[HSE06] MgAgZn [P-6m2], Li substituting for Zn, 1 in 12: DOS near E_F (about ±0.4 eV) = 0.241 states/eV per atom
[HSE06] Zr3Ta3Ir2 [R32]: DOS near E_F (about ±0.4 eV) = 0.555 states/eV per atom
[r2SCAN+D3(BJ)-ATM+SOC] KMo6S8 [R-3], P substituting for S (3-fold site), 1 in 16: DOS near E_F (about ±0.4 eV) = 0.522 states/eV per atom
[PBEsol] Co1 Hf1 Rh1 Sc1 [#216], Ir on the Rh site (IrRh), 1 of 8 replaced: DOS near E_F (about ±0.4 eV) = 0.718 states/eV per atom, spin polarisation near the Fermi level = 3.90 %, total magnetic moment per cell = 4.422 μ_B, largest single-site spin moment (m_max) = 0.655 μ_B